DFT results

Task: estimate the optB88-vdW//r2SCAN+rVV10 result for the reaction benzaldehyde → C7H5O* + H* (by C-H scission, with the H going to the surface's N) on clean (100)-oriented TiN surface (surface cell area 1.16 nm²) (remark: not checked against measurements).
Answer: reaction energy (from the separated reactants to the adsorbed products) -0.16 eV

Q: What does rev-vdW-DF2//r2SCAN+rVV10 give for the reaction MoCl5 → MoCl4* + Cl* at a full inhibitor layer of acetylacetone (enol) (bound by Hacac → C5H7O2* + ½ H2; 2.5 per nm²), less one molecule per cell, on bare Ru(0001) (1.57 nm² cell) (remark: not checked against measurements)?
A: The reaction energy (from the separated reactants to the adsorbed products) is -4.65 eV.

Task: estimate the HSE06-D3(BJ)//r2SCAN+rVV10 result for the reaction O-[C3H9Si]* + MoO2Cl2 → O-MoOCl2(O[C3H9Si])* at a full inhibitor layer of (dimethylamino)trimethylsilane (bound by SiMe3(NMe2) + H* → SiC3H9* + C2H7N; 2.0 per nm²), less one molecule per cell, on β-Si3N4(0001) with 6.0 OH and 6.0 NH per nm² (1.50 nm² cell) (remark: not checked against measurements; the slab has a lower form).
Answer: reaction energy (from the separated reactants to the adsorbed products) -0.48 eV

Task: estimate the RPBE//rev-vdW-DF2 result for CH2C(O)O* + O* → CHC(O)O* + OH* on Ir(111) (remark: not checked against measurements).
Answer: reaction energy (each species adsorbed separately) 0.13 eV

Q: What does optB88-vdW//rev-vdW-DF2 give for the reaction (CH3)3CNH2* → CH3C(CH3)CH3* + NH2* on Mo/N-terminated β-Mo2N(001) (remark: not checked against measurements)?
A: The reaction energy (each species adsorbed separately) is -0.32 eV.

Task: estimate the RPBE//rev-vdW-DF2 result for *AlH2I → *AlH2 + *I over Cu(111) (remark: this method puts whole depositions too far uphill).
Answer: reaction energy (each species adsorbed separately) 0.06 eV

Task: estimate the RPBE//r2SCAN+rVV10 result for the reaction BH2* → BH* + H* (decomposition of an adsorbed fragment; the group's H moves to a surface Si atom that is three or more bonds from its site, and its B atom bonds to a surface Si atom that is two bonds from its site) at the two atoms of one dimer (Si-BH2 and Si-H) on otherwise clean Si(001)-2×1, with one Ge atom just under the site (2.36 nm² cell) (remark: not checked against measurements; the surface rearranged as it relaxed).
Answer: reaction energy (to the product, at the best site found) -0.66 eV

Task: estimate the r2SCAN+rVV10//rev-vdW-DF2 result for CH2C(O)CHC(CH2)O* + O* → CH2C(O)CHC(CH)O* + OH* on Mo(321) (remark: not checked against measurements).
Answer: reaction energy (each species adsorbed separately) 0.00 eV

Q: What does optB88-vdW//rev-vdW-DF2 give for the reaction CH2CHC(O)CHCHCHCH* + O* → CH2CHC(O)CHCHCHC* + OH* on Ni(111) (remark: not checked against measurements; close to its periodic image, so may depend on the cell's size)?
A: The reaction energy (each species adsorbed separately) is 0.20 eV.

Q: What does rev-vdW-DF2 give for the reaction CH3NH* → CH3N* + H* on Hf/N-terminated HfN(100) (remark: not checked against measurements; the program warned about an electronic state)?
A: The reaction energy (each species adsorbed separately) is 0.47 eV.

Task: estimate the HSE06-D3(BJ)//r2SCAN+rVV10 result for the reaction [C4H9O3P]H* + MoO2Cl2 → [C4H9O3P]MoO2Cl* + HCl at a full inhibitor layer of butylphosphonic acid (bound by BuPO3H2 + OH* → PC4H10O3* + H2O; 3.3 per nm²) on a-HfO2 with a surface OH coverage of 6.7 per nm² (surface cell area 1.19 nm²) (remark: not checked against measurements; one patch of a glass that a learned potential made; the separated products may be too high).
Answer: reaction energy (from the separated reactants to the separated products) -0.13 eV

Q: What does optB88-vdW//rev-vdW-DF2 give for splitting off of C from adsorbed CCN, leaving adsorbed CN, on Si-terminated tetragonal MoSi2(112) (remark: not checked against measurements; the surface itself rearranges)?
A: The reaction energy (each species adsorbed separately) is 0.87 eV.